At the r²SCAN level, FeRu4ZnGa2 [P4/mmm] shows an average Fe Bader charge of 0.59 e, an average Ru Bader charge of -0.47 e, an average Zn Bader charge of 0.39 e and an average Ga Bader charge of 0.46 e.
According to r2SCAN+rVV10, Tl2SeBr2Cl4 [I4/mmm] has an average Tl Bader charge of 0.78 e, an average Se Bader charge of 1.14 e, an average Br Bader charge of -0.37 e and an average Cl Bader charge of -0.49 e.
According to r2SCAN+rVV10, Ba2CuAs2 [C2/m] has an average Ba Bader charge of 1.27 e, an average Cu Bader charge of -0.07 e and an average As Bader charge of -1.23 e.
According to r²SCAN, Sr4PtAg3 [Pmm2] has an average Sr Bader charge of 1.31 e, an average Pt Bader charge of -1.71 e and an average Ag Bader charge of -1.18 e.
According to r²SCAN, CrTiVTe4 [Cm] has an average Cr Bader charge of 0.99 e, an average Ti Bader charge of 1.42 e, an average V Bader charge of 1.09 e and an average Te Bader charge of -0.88 e.
According to r²SCAN, YScIr2 [Cmmm] has an average Y Bader charge of 1.67 e, an average Sc Bader charge of 1.65 e and an average Ir Bader charge of -1.66 e.
At the r²SCAN level, Ti4Zn3In [P4/mmm] shows an average Ti Bader charge of 0.97 e, an average Zn Bader charge of -0.98 e and an average In Bader charge of -0.94 e.
At the r²SCAN level, La2Ir5P2 [P4/mmm] shows an average La Bader charge of 1.59 e, an average Ir Bader charge of -0.58 e and an average P Bader charge of -0.15 e.
According to r²SCAN, Hf2ZrPd2 [P4/mbm] has an average Hf Bader charge of 1.42 e, an average Zr Bader charge of 0.85 e and an average Pd Bader charge of -1.84 e.
According to r²SCAN, Th2SbN2 [I4/mmm] has an average Th Bader charge of 2.32 e, an average Sb Bader charge of -1.19 e and an average N Bader charge of -1.72 e.
At the r²SCAN level, LuRh3C [Pm-3m] shows an average Lu Bader charge of 1.70 e, an average Rh Bader charge of -0.31 e and an average C Bader charge of -0.77 e.
According to r2SCAN+U, BaSr7MnTi7O24 [R3m] has an average Ba Bader charge of 1.56 e, an average Sr Bader charge of 1.63 e, an average Mn Bader charge of 2.02 e, an average Ti Bader charge of 2.38 e and an average O Bader charge of -1.32 e.
At the r²SCAN level, Sc3Hf4Zr [Pmm2] shows an average Sc Bader charge of 1.00 e, an average Hf Bader charge of -0.58 e and an average Zr Bader charge of -0.67 e.
At the r²SCAN level, Na3PO3Se [R3c] shows an average Na Bader charge of 0.88 e, an average P Bader charge of 3.19 e, an average O Bader charge of -1.61 e and an average Se Bader charge of -1.00 e.
At the r²SCAN level, potassium metaarsenate [P-1] shows an average K Bader charge of 0.89 e, an average As Bader charge of 2.76 e and an average O Bader charge of -1.22 e.
According to r2SCAN+rVV10, BiPoCl [P3m1] has an average Bi Bader charge of 0.89 e, an average Po Bader charge of -0.19 e and an average Cl Bader charge of -0.70 e.